Simulation summary

r2SCAN+rVV10 gives an antiparallel bilayer of CdI₂-structured ZnBr₂ translating from AbC AcB to AbC BaC stacking (sites lettered from the bottom, anions in capitals) (remark: not checked against measurements; rough, as the fitted sliding curve is poor) a sliding energy barrier of 10.94 meV per unit cell and a sliding barrier per area ΔE/A of 0.911 meV Å⁻².